Simulation summary

LDA run on Ni2ZrSi2 (space group I4/mmm), point defect Ag_Ni, 1 in every 10 substituted (remark: doubtful: it includes the strain energy of another functional's geometry) finished: substitution energy E_sub = 1.9 eV
HSE06 run on AlTi3 (space group Pm-3n), point defect Hg_Al, 1 in every 8 substituted (remark: doubtful: it includes the strain energy of another functional's geometry) finished: substitution energy E_sub = 0.2 eV
r²SCAN+rVV10 run on C15 TiCo2 (space group Fd-3m), Nb substituting for Ti, 1 in 8 finished: substitution energy E_sub = 0.5 eV
SevenNet-0 (machine-learned potential) run on BaBOF3 (space group P21/c), S substituting for F (site 1 of 3), 1 in 24 finished: substitution energy E_sub = 4.9 eV
rev-vdW-DF2 run on PtTaSSe3 (space group P3m1), point defect Cl_Se (site 3 of 3), 1 in every 12 substituted (remark: doubtful: it includes the strain energy of another functional's geometry) finished: substitution energy E_sub = 0.1 eV
PBEsol run on Ta4ZnGaC2 (space group P-6m2), Sn substituting for Ga, 1 in 4 (remark: doubtful) finished: substitution energy E_sub = 0.6 eV
HSE06 run on ordered In0.125Ga0.5Al0.375Sb (space group Cm), point defect As_Sb (site 2 of 8), 1 in every 24 substituted finished: substitution energy E_sub = -0.5 eV
HSE06 run on Al2GaIn3Sb6 (space group P2), point defect Tl_Al, 1 in every 4 substituted finished: substitution energy E_sub = 0.8 eV
r2SCAN run on Ir7Ni (space group Fm-3m), Pt substituting for Ni, 1 in 4 (remark: doubtful) finished: substitution energy E_sub = 0.6 eV
HSE06 run on AgCa2Si3 (space group Fmmm), point defect Sn_Si (site 2 of 2), 1 in every 12 substituted finished: substitution energy E_sub = 0.5 eV
SevenNet-l3i5 (machine-learned potential) run on In3Au4MgSr2 (space group C222), point defect Cd_Au (site 1 of 3), 1 in every 12 substituted finished: substitution energy E_sub = 0.5 eV
HSE06 run on CuSeO4 (space group C2/c), point defect Ta_Se, 1 in every 6 substituted (remark: doubtful: it includes the strain energy of another functional's geometry) finished: substitution energy E_sub = -4.5 eV
MACE-MPA-0 (machine-learned potential) run on B3 ZnO, point defect Pd_Zn, 1 in every 16 substituted finished: substitution energy E_sub = 4.1 eV
TM run on Hg2As3Br (space group C2/c), point defect Ga_Hg, 1 in every 12 substituted (remark: doubtful: it includes the strain energy of another functional's geometry) finished: substitution energy E_sub = 0.2 eV
PBEsol run on TiMg2O4 (space group Pbam), point defect Bi_Ti, 1 in every 4 substituted finished: substitution energy E_sub = 7.4 eV
LDA run on BiAgCs2Cl6 double perovskite (space group Fm-3m), point defect Pb_Ag, 1 in every 4 substituted (remark: doubtful) finished: substitution energy E_sub = 0.6 eV